compound, space group, functional, result, lab value
TaI5, "P-1, #2", rev-vdW-DF2, ΔHf -0.43 eV atom⁻¹, TaI5 (phase not stated): formation enthalpy = -79.7 kcal/mol (298 K)
brownmillerite Sr2ScGaO5, -, DFT-HSE06, calculated smallest valence-to-conduction band separation at the same k-point 4.50 eV, -
K4CaTe3, "I4/mcm, #140", DFT-PBE, ΔHf -1.06 eV atom⁻¹, -
K2Cu3O4, "C2/m, #12", "a learned potential, on a structure that the potential relaxed and DFT didn't", "V_MLIP (MLIP-relaxed geometry, not DFT-relaxed) 15.69 A^3/atom; formation energy from a machine-learning potential on its own relaxed structure without DFT relaxation -1.012 eV atom⁻¹; machine-learned force field energy above the hull of competing phases (MLFF-optimised geometry, not optimised by DFT) 42 meV per atom", -
BaAg2PbS3, "R-3m, #166", DFT-HSE06, V/N 25.1 A^3/atom, -
LaIr2AlSi, P4/nmm, DFT-PBE, magnetization M 0.00 μB per atom, -
Ba4Mn2Fe2O9, "P2, #3", DFT-r2SCAN, density 5.84 g/cc; energy of cohesion 5.24 eV atom⁻¹, -
KNaO, "P-43m, #215", r2SCANh, calculated smallest valence-to-conduction band separation at the same k-point 3.24 eV; density 2.48 g/cc; ΔE vs. competing phases 60 meV per atom, -